Simulation summary

NiRu2Os7Cu6Zn2H2 in P3m1, no spin by DFT (r2SCAN) -> crystal density 14.46 g cm⁻³, cohesion energy 5.21 eV/atom, density of states at the Fermi energy 0.45 per eV per atom
InAcLi2Se4 in P3_121 by DFT (r2SCAN) -> computed smallest direct band-gap energy E_g,dir 2.47 eV
Hf3TaNi4InSn3 in P-42m by hybrid DFT (HSE06) -> computed band gap 0.54 eV
Al4CuPtNa2Ge2 in P4/nmm by DFT (r2SCAN) -> computed band gap 0.00 eV